{"formula": "Au₆In₂Sn", "sg": "C2/m", "xc": "WC", "remark": "doubtful: it relaxed to a cell whose proportions differ from the given one's by over 8%", "E_form [eV atom⁻¹]": -0.11}
{"formula": "BaFe2Ga5", "sg": "Immm", "xc": "PBEsol", "E_form [eV atom⁻¹]": -0.22}
{"formula": "S₈Zr₅", "sg": "R-3m", "xc": "PBEsol", "E_form [eV atom⁻¹]": -1.71}
{"formula": "Pb₄S₃SnTe₂", "sg": "R3m", "xc": "HSE06", "remark": "doubtful: it includes the strain energy of another functional's geometry", "E_form [eV atom⁻¹]": -0.45}
{"formula": "FeLiO₃", "sg": "R-3", "xc": "LAK", "remark": "doubtful: it includes the strain energy of another functional's geometry", "E_form [eV atom⁻¹]": -1.60}
{"formula": "WVS2Se2", "sg": "P3m1", "xc": "optB88-vdW", "remark": "doubtful: it includes the strain energy of another functional's geometry", "E_form [eV atom⁻¹]": -0.72}
{"formula": "Ag₂Co₄MoTi", "sg": "P-4m2", "xc": "PBEsol", "E_form [eV atom⁻¹]": 0.19}
{"formula": "CuGa₂NiZn₄", "sg": "P4/mmm", "xc": "HSE06", "E_form [eV atom⁻¹]": -0.04}